* cubic BN (F-43m) with Ge on 6.25% of the N sites (5.3×10²¹ cm⁻³), periodic array of neutral dopants, at the undoped r2SCAN lattice, a competing form, site symmetry 3m: DFT-r2SCAN (remark: not checked against measurements) energy with respect to the energetically favoured geometry of site symmetry -43m 0.00 eV, average first-shell distance around germanium 1.835 Å, minimum nearest-neighbour distance of Ge 1.810 Å, maximum nearest-neighbour distance of Ge 1.909 Å, displacement of the Ge atom from its ideal lattice site 0.04 Å, total spin moment per impurity 1 μB